DFT results

Ni6Pt2Fe (C2/m, No. 12) by AM05 -> DOS within ~0.2 eV of EF 1.231 states/eV per atom, spin polarisation near the Fermi level -55.68 %, maximum local spin moment 2.885 μ_B